SevenNet-0 (machine-learned potential) predicts that WNi3In2 intermetallic [P4/mmm] (remark: doubtful: it relaxed to a cell whose proportions differ from the given one's by over 8%) has a minimum optical phonon frequency ω_min at the Γ point (imaginary modes negative) of 63.48 1/cm. SCAN+rVV10 gives Sc2SbTe [R3m] a DOS near E_F (about ±0.2 eV) of 0.650 states/eV per atom, a Fermi-surface average of v_F of 3.076 10⁵ m/s and an E − E(R-3m) of 45.73 meV/atom. HSE06 hybrid DFT predicts that Zr4AgGa intermetallic [I422] has a DOS near E_F (about ±0.2 eV) of 0.742 states/eV per atom. DFT (PBEsol) predicts that Sc2S2Se [Immm] has a harmonic average of the effective mass of holes over crystal directions of 0.308 m_e, a Voigt–Reuss–Hill shear modulus of 36.51 GPa, a Young's modulus (Voigt–Reuss–Hill average) of 90.75 GPa, a polycrystalline Poisson's ratio ν (Hill average) of 0.243 and a longitudinal wave speed c_L in a polycrystal of 5.518 km/s. mTASK predicts that Mg2Be2Se3Te [R3m] ([1-100] axis strained uniaxially by +1%) has a calculated electronic band gap of 2.96 eV. DFT-LDA predicts that BaCaAu2Bi2 intermetallic [P-3m1] has a V/N of 27.0 Å3/atom. TASK gives Ge5Si2C [P3m1] (+1.5% strain along [11-20], no Poisson relaxation) a DOS near E_F (about ±0.2 eV) of 0.054 states/eV per atom. MACE-MPA-0 (machine-learned potential) gives Cu2BaSiS4 [I-42m] a minimum optical phonon frequency ω_min at the Γ point (imaginary modes negative) of 43.38 1/cm.